First-principles data

| Crystal | Symmetry | System | Functional | Remark | Result |
|---|---|---|---|---|---|
| Nb3Mo3Al2C4 | P3m1 | neutral Al interstitial, 48-atom cell | HSE06 | doubtful: the cells may differ in a second way, such as a distortion that only some of them made, so their differences needn't come from the stated change | DOS within ~0.4 eV of E$_{F}$ 0.414 states/eV per atom |
| tetragonal LaLu$_{3}$O$_{4}$Bi$_{4}$S$_{8}$ | I4mm, #107 | - | r2SCAN+D3(BJ) | - | mean atomic volume 21.3 A^3/atom |
| tetragonal ZrGa$_{2}$Al | I$\bar{4}$m2, #119 | - | PBEsol | - | DOS within ~0.2 eV of E$_{F}$ 0.293 states/eV per atom; average Fermi velocity 6.928 10⁵ m/s; shear modulus (VRH average) 82.96 GPa; modulus of elasticity (Hill average) 199.3 GPa; single-crystal elastic constant C11 196.3 GPa; single-crystal elastic constant C12 104.8 GPa |
| AgNiS2 | P63/mmc | (11-20) surface, 5.0 Å film | r2SCAN | - | mean nearest-neighbor separation 2.229 Å; z$_{max}$ − z$_{min}$ of the slab's atomic positions 3.373 Å; shortest interatomic distance 2.168 Å |